Simulation summary

[rev-vdW-DF2] the reaction SiHCl2* → SiCl2* + H* on Si-terminated C54-TiSi2(111): Si-H distance in the transition state (breaking bond) = 3.74 Å, magnitude of the transition state's imaginary frequency (rigid slab) = 244 cm-1, net Bader charge on the adsorbate in the transition state = -0.84 e, zero-point correction to the forward barrier = -0.07 eV